Computed values

formula	system	theory	remark	energy of the transition state relative to the gas-phase reactant [eV]
CH3CH(CH3)OH* → CH3C(CH3)OH* + H* on EtCp-precovered Ru(0001) (1.9 EtCp/nm²)	1.59 nm² cell	rev-vdW-DF2	this method missed its lab check on clean surfaces' barriers; any barrier to entering the layer is left out	0.26